Task: estimate the HSE06 on r²SCAN geometries result for an O atom (bonded to 1 In and 2 Ga; 3.25 Å from the defect) at an O vacancy (charge 0; the missing O was bonded to 1 In and 2 Ga; nearest metals In at 1.7 Å, Ga at 1.8 Å, Ga at 2.8 Å, Ga at 3.1 Å and In at 3.3 Å) in amorphous ternary oxide containing indium and gallium in a mole ratio of 1 to 2 (remark: such values missed their lab check; a learned potential made the glass; includes a lasting rearrangement of the glass).
Answer: ¹⁷O C_Q 6.03 MHz